First-principles data

- reaction Ru(C6H6)(chd)* → Ru(cyclo[CCHCHCHCHCH])(chd)* + H* on Ru(0001) precovered with 7.5 NH per nm², 1.59 nm² cell, chd: 1,3-cyclohexadiene: rev-vdW-DF2 (remark: this method missed its lab check on clean surfaces' barriers; it binds differently on the clean surface) energy of the transition state less that on the clean surface, both relative to the gas 1.17 eV
- splitting of Mo(C₆H₆)(CO)* into Mo(CO)* and C₆H₆* on the (110) face of molybdenum with preadsorbed oxygen at 8.0 × 10¹⁴ cm⁻², slab cell with a surface area of 1.12 nm²: RPBE//rev-vdW-DF2 (remark: the barrier may be too high, as the path starts above the reactants' lowest state; the layer rearranges into a higher form than its reference, and a lower one may exist; only an estimate, as no saddle converged; it binds differently on the clean surface) energy of the transition state less that on the clean surface, both relative to the gas 2.74 eV
- reaction Al(Me-amd)(CH3)* → Al(Me-amd)* + CH3* on Al-terminated θ-CuAl2(001) precovered with 8.2 N per nm², 1.46 nm² cell, Me-amd: N,N'-dimethylacetamidinate: rev-vdW-DF2 (remark: this method missed its lab check on clean surfaces' barriers; the saddle has no imaginary mode on a rigid slab; the surface itself rearranges; the search may have missed a lower arrangement of the layer; may include a further rebuilding of the surface; it binds differently on the clean surface) energy of the transition state less that on the clean surface, both relative to the gas -0.62 eV
- fragmentation of adsorbed Si₃H₈ into adsorbed SiH₃SiHSiH₃ and one hydrogen adatom on the Si-terminated (112) face of tetragonal MoSi₂ with silicon predeposited at an areal density of 16.9 atoms/nm², slab cell with a surface area of 1.24 nm²: optB88-vdW//rev-vdW-DF2 (remark: the same calculation in rev-vdW-DF2 missed its lab check on clean surfaces' barriers; the layer has a lower arrangement that the search missed; the surface itself rearranges; counts from the reactant's rearranged layer; it binds differently on the clean surface) energy of the transition state less that on the clean surface, both relative to the gas -0.14 eV
- the reaction Ir(EtCp)(cod)* → Ir(cyclo[CCH2CH2CHCHCH2CH2CH])(EtCp)* + H* on Ir(111) precovered with 1.2 (EtCp) per nm², 1.61 nm² cell, cod: 1,5-cyclooctadiene: rev-vdW-DF2 (remark: this method missed its lab check on clean surfaces' barriers; it binds differently on the clean surface) energy of the transition state less that on the clean surface, both relative to the gas 0.17 eV
- surface reaction N₂H₄* → NH₂NH* + H* over Rh(111) in the presence of 1.3 adsorbed acac groups per nm², 1.57 nm² cell, acac: acetylacetonate: r2SCAN+rVV10//rev-vdW-DF2 (remark: the same calculation in rev-vdW-DF2 missed its lab check on clean surfaces' barriers; the slab's lower magnetic state isn't used; the clean surface's cell may differ in width) energy of the transition state less that on the clean surface, both relative to the gas -0.11 eV